compound  case  theory  remark  lowest segregation energy, referenced to a substitutional site in bulk Ir (negative values favour segregation) [eV]
Ta at the Σ7 (321)[-111] symmetric tilt grain boundary in fcc Ir  one solute atom per 0.83 nm²  PBEsol  the same calculation in r2SCAN missed its lab check  -0.19